Calculations on Mn6 Nb7 (space group #166) with r2SCAN meta-GGA yield an E_hull of 27 meV/atom.
With r2SCAN meta-GGA, we obtain for MgIn4Ga (space group C2/m) an E_hull of 78 meV/atom.
Calculations on FeAl2 (space group Fddd) with r2SCAN meta-GGA yield an E_hull of 31 meV/atom.
Calculations on Au2 Ga2 Hf1 Sc1 (space group #187) with r2SCAN meta-GGA yield an E_hull of 22 meV/atom.
Calculations on Au1 Ba4 I2 Sb1 (space group #10) with r²SCAN+rVV10 yield an E_hull of 47 meV/atom, a cohesive energy of 3.69 eV per atom, an electronic density of states at the Fermi level N(EF) of 0.38 per eV per atom, a γ_band of 7.12 mJ/(mol K²), a volumetric mass density of 5.41 g/cm³ and a ΔEf with SOC of -1.390 eV per atom.
Calculations on Bi1 U1 (space group #221) with r²SCAN+rVV10 yield an E_hull of 109 meV/atom.
With r²SCAN+rVV10, we obtain for Ba4N2BrCl (space group R-3m) an E_hull of 4 meV/atom.
With r2SCAN meta-GGA, we obtain for TiCoZn2 (space group Pmmn) an E_hull of 56 meV/atom.
Calculations on CsIn2NpI6 (space group R3) with r²SCAN+rVV10 yield an E_hull of 75 meV/atom.
With r²SCAN+U+rVV10, we obtain for F11 O1 V3 (space group #1) an E_hull of 13 meV/atom.
Calculations on Ba2 Rh3 (space group #43) with r2SCAN meta-GGA yield an E_hull of 42 meV/atom.
With r2SCAN meta-GGA, we obtain for Cs1 F6 Po1 (space group #166) an E_hull of 0.0 meV/atom, a cohesive energy of 3.37 eV per atom, a volumetric mass density of 4.68 g/cm³ and a ΔEf with SOC of -2.250 eV per atom.
Calculations on Cr1 Ni3 Pd4 (space group #12) with r2SCAN meta-GGA yield an E_hull of 85 meV/atom, a cohesive energy of 4.23 eV per atom, an electronic density of states at the Fermi level N(EF) of 1.03 per eV per atom, a γ_band of 19.36 mJ/(mol K²) and a volumetric mass density of 10.19 g/cm³.
With r²SCAN+U, we obtain for CsVMo2O8 (space group P-3m1) an E_hull of 5 meV/atom.
With r²SCAN+U, we obtain for KNiCoF6 (space group C2) an E_hull of 34 meV/atom and a volumetric mass density of 3.31 g/cm³.
With r²SCAN+rVV10, we obtain for Bi2 Fe1 Tb6 (space group #189) an E_hull of 19 meV/atom.